1. TiAl2 in Cmmm, Sb substituting for Ti, 1 in 12: HSE12s density of states within about 0.4 eV of the Fermi level 0.362 states/eV per atom
2. cubic TlMnCl3, Fe dopant on a Mn site (Fe_Mn), 1 in 6: PBEsol net spin moment of the cell 1 μB, largest spin moment on one atom 4.261 μB
3. B6As5Sb in Pm, Si dopant on a B site (Si_B) (site 6 of 6), 1 in 24: HSE06 (remark: doubtful: it includes the strain energy of another functional's geometry) substitution energy 2.10 eV
4. Co2ZnGe in P4/mmm: r²SCAN lattice constant a 2.845 Å, lattice constant c 5.674 Å, density 9.253 g/cm³, mean distance to the nearest neighbour 2.437 Å, shortest distance between two atoms 2.412 Å
5. ordered WS0.25Te1.75 in Cm, neutral S self-interstitial (S_i), 24-atom cell, from the pure elements: r²SCAN+rVV10 formation energy 1.40 eV
6. orthorhombic PdSn(110) slab, 6.6 Å film: r²SCAN mean distance to the nearest neighbour 2.636 Å, distance between the film's outermost nuclei 5.932 Å, shortest distance between two atoms 2.590 Å
7. ScRh4Ga3(10-10) slab in R-3m, 3.7 Å film: HSE06 (remark: doubtful) density of states within about 0.2 eV of the Fermi level 0.441 states/eV per atom
8. famatinite-type Cu3AsSe4, Cd dopant on an As site (Cd_As), 1 in 4: PET-OMat-S (machine-learned potential) substitution energy -0.48 eV